Simulation summary

Crystal; Symmetry; Functional; Calculated absorption onset relative to the band gap [eV]; Photon energy at which the direct absorption coefficient reaches 10 μm⁻¹ [eV]; 589 nm absorption coefficient due to k-conserving transitions [per μm]; Maximum theoretical PV efficiency for a 0.5-micrometer-thick absorber (direct absorption only) [%]
Ba3SiO; Imma; r2SCAN+rVV10 shifted to the HSE06 gap; 0.10; 1.10; 46; 6.4